DFT results

formula  symmetry  case  method  specific Sharvin conductance, (111) plane [×10¹⁵ S/m²]
lutetium palladium telluride Lu$_7$Pd$_2$Te$_2$  Imm2, no. 44  r2SCAN-relaxed structure, a < c < b  DFT (r2SCAN)  0.415